Dicarbonyl(cyclopentadienyl)(ethyl)ruthenium adsorbed on a full inhibitor layer of acetylacetone (enol) (bound by Hacac → C5H7O2* + ½ H2; 2.5 per nm²) on bare ruthenium(0001) (1.57 nm² periodic slab, gas held at 10 Pa) was studied in transition-state theory on optB88-vdW//r2SCAN+rVV10 (remark: not checked against measurements; with estimated vibrations), where its log10 θeq of the intact molecule at 250 °C, neglecting reactions equals -5.8.

Within transition-state theory on optB88-vdW//r2SCAN+rVV10, tetrakis(dimethylamido)hafnium adsorbed on a full inhibitor layer of bis(dimethylamino)dimethylsilane (bound by SiMe2(NMe2)2 + H* → SiC4H12N* + C2H7N; 2.1 per nm²) on a-SiO2 with an OH site density of 4.1 sites/nm² (1.45 nm² periodic slab, gas held at 10 Pa) (remark: not checked against measurements; one patch of a glass that a learned potential made; the slab has a lower form; with estimated vibrations) is found to have a log10 θeq of the intact molecule at 250 °C, neglecting reactions of -6.5.

Mo(CO)6 adsorbed on a full inhibitor layer of acetic acid (bound by AcOH + NH2* → C2H3O2* + NH3; 4.3 per nm²), less one molecule per cell, on amorphous Si3N4 film surface with NH2 and NH site densities of 4.3 and 4.3 nm⁻², respectively (1.16 nm² periodic slab, gas held at 10 Pa) was studied in transition-state theory on HSE06-D3(BJ)//r2SCAN+rVV10 (remark: not checked against measurements; one patch of a glass that a learned potential made; the slab has a lower form; with estimated vibrations), where its log10 θeq of the intact molecule at 250 °C, neglecting reactions equals -7.1.

Mo(CO)6 adsorbed on a full inhibitor layer of methanesulfonic acid (bound by MeSO3H + OH* → CH3SO3* + H2O; 3.6 per nm²) on a-Al2O3 with an OH site density of 7.2 sites/nm² (1.11 nm² periodic slab, gas held at 10 Pa) was studied in transition-state theory on optB88-vdW//r2SCAN+rVV10 (remark: not checked against measurements; one patch of a glass that a learned potential made; the slab has a lower form; with estimated vibrations), where its log10 θeq of the intact molecule at 250 °C, neglecting reactions equals -7.1.

Within transition-state theory on rev-vdW-DF2//r2SCAN+rVV10, tris(tert-butoxy)(hydroxy)silane adsorbed on bare tungsten(110) (1.13 nm² periodic slab, gas held at 10 Pa) (remark: this method missed its lab check on desorption; crowded by its periodic images; the adsorbed molecule has a nearly broken bond) is found to have a log10 θeq of the intact molecule at 250 °C, neglecting reactions of -1.3.